According to harmonic transition-state theory on rev-vdW-DF2, the decomposition of surface-bound MoCl4 to surface-bound MoCl3 and Cl on Mo(321) with 7.2 coadsorbed CH3 per nm² (in-plane cell area 1.11 nm²) (remark: this method missed its lab check on clean surfaces' barriers; the saddle has no imaginary mode on a rigid slab; the layer rearranges into a higher form than its reference, and a lower one may exist; the search may have missed a lower arrangement of the layer; may be too fast, as any rise to the separated fragments isn't counted) has a log10 of the reaction probability per collision from the gas (300 °C, if the layer doesn't block it) of 0.0.
According to harmonic transition-state theory on RPBE//rev-vdW-DF2, the elementary step Ru(acac)3* → Ru(CH3C(O)CHC(CH2)O)(acac)2* + H* on Ru(0001) with 13.2 Al nm⁻² preadsorbed (1.59 nm² cell, acac: acetylacetonate) (remark: the surface itself rearranges; the search may have missed a lower arrangement of the layer; may be too fast, as any rise to the separated fragments isn't counted) has a log10 of the reaction probability per collision from the gas (300 °C) of -26.9.